According to HSE06, Y₂Cu₃Zn₄Al (P4̄m2) has a density of states within about 0.4 eV of the Fermi level of 0.435 states/eV per atom.
At the r²SCAN+SOC level, Y₂RuIr₃Si₄ (C222) shows a density of states within about 0.4 eV of the Fermi level of 0.447 states/eV per atom.
According to r2SCAN, IrAl₂O₆ (P4₂/mnm) has a density of states within about 0.4 eV of the Fermi level of 0.387 states/eV per atom.
At the rVV10 level, TiPt₃S₃Se₅ (Cm) shows a density of states within about 0.4 eV of the Fermi level of 0.218 states/eV per atom.